## Cu2WP2Cl2, neutral Cl vacancy in a sheet, 28-atom cell, from the pure elements
DFT-r2SCAN results
formation energy: 3.0 eV

## wurtzite cadmium telluride, neutral Te-on-Cd antisite defect (TeCd), 36-atom host supercell, Cd-rich regime
DFT-r2SCAN results
formation energy: 3.8 eV

## C1 Hf1 N1 Nb1 in P4/mmm, tetragonal, neutral vacant N site (VN), 32-atom supercell, +1.5% in-plane biaxial strain, (001)-oriented in the ordered crystal's frame, pure-element reservoirs
SevenNet-l3i5 (machine-learned potential) results
formation energy: 3.4 eV

## SnPtS2Se2 in P3m1, neutral Se-on-Pt antisite, 24-atom cell, from the pure elements
vdW-DF-cx results
remark: doubtful: it includes the strain energy of another functional's geometry
formation energy: 1.6 eV